PBEsol predicts that Ca4ScGa2AlO10 (space group P21/c) has a shear modulus of elasticity of 65 GPa and an elastic modulus of 169 GPa.

r2SCAN gives Mo<sub>3</sub>N<sub>6</sub>Ta (space group P6<sub>3</sub>/mcm) (rich: N) a surface energy of the most stable facet and termination in the N-rich limit of 1.94 J/m² and an electron work function for the energetically most favorable surface orientation and termination in the nitrogen-rich limit of 4.81 eV.

HSE06 predicts that LS2 (space group Pbcm) has a calculated minimum vertical gap between the valence and conduction bands of 7.25 eV.

r2SCAN gives RbV4O10 (space group P21/m) an E<sub>form</sub> of -2.54 eV/atom.

r2SCAN+rVV10 gives Se<sub>24</sub>TiZn<sub>23</sub> (space group P3m1) (remark: the magnetic order is undecided) a magnetization M of 0.04 μB per atom.

r2SCAN+D4 predicts that diantimony tritelluride (space group C2/m) has a calculated electronic band gap of 0.39 eV. Experiment gives Sb2Te3 (phase not stated) a band gap of 0.3 eV (approximate value, p-type).

r2SCAN predicts that cerussite (PbCO3) (space group Pnma) has a magnetization M of 0.00 μB per atom.

r2SCAN, averaged at 300 K, over all directions predicts that Na2MgSiSe4 (space group C2) has an average hole effective mass of 2.22 m_e.

r2SCAN+rVV10 gives Cs3GdF6 (space group Ia-3) a density ρ of 4.35 g/cc, a decomposition energy ΔE<sub>d</sub> (compound minus competing phases) of 62 meV/atom and an atomisation energy per atom of 4.70 eV/atom.

r2SCAN+U gives Cr<sub>3</sub>O<sub>12</sub>Tl<sub>2</sub> (space group C2/c) a shear modulus of elasticity of 24 GPa and an elastic modulus of 64 GPa.

RPA, on RPBE's structures predicts that the (001) surface of ZrRu2Si2 (space group I4/mmm) (sites: 1) has an adsorption energy ΔE<sub>ads</sub> of H at the random-phase approximation (RPA) level of -0.23 eV.

r2SCAN+rVV10 predicts that Na<sub>3</sub>C<sub>7</sub>H<sub>2</sub> (space group P321) has an E<sub>form</sub> of -0.05 eV/atom.